First-principles data

HSE gives monoclinic AuSbTe (C2/m) (remark: doubtful: it includes the strain energy of another functional's geometry) a formation energy of -0.07 eV/atom. rev-vdW-DF2 gives monoclinic AgNbS3 (P2_1/m) a formation energy of -0.75 eV/atom. SevenNet-l3i5 (machine-learned potential) predicts that hexagonal PbHSeBr (P6_3mc) has a formation energy of -0.47 eV/atom. MACE-MPA-0 (machine-learned potential) gives orthorhombic TiIrCoCu (Pmmm) a formation energy of -0.38 eV/atom. GAM predicts that monoclinic In4SbTe3S (Cm) (remark: doubtful: it includes the strain energy of another functional's geometry) has a formation energy of -0.02 eV/atom. GGA-PBEsol gives EuCuAs (I41md) a formation energy of -0.87 eV/atom. optB88-vdW predicts that trigonal NbHfSTe3 (P3m1) (remark: doubtful: it includes the strain energy of another functional's geometry) has a formation energy of -0.77 eV/atom. SevenNet-l3i5 (machine-learned potential) predicts that cubic TiAl7 (Fm-3m) has a formation energy of -0.19 eV/atom. SevenNet-0 (machine-learned potential) predicts that trigonal MgCd7S5Se3 (P3m1) has a formation energy of -0.71 eV/atom. r²SCAN gives Zr4RuSi4 (C2/m) a formation energy of -0.98 eV/atom. r²SCAN gives tetragonal Pd10AlGaAs2 (I4/mmm) a formation energy of -0.56 eV/atom. DFT-LDA predicts that trigonal ZrSn2S6 (P-31c) (remark: doubtful: it includes the strain energy of another functional's geometry) has a formation energy of -0.82 eV/atom.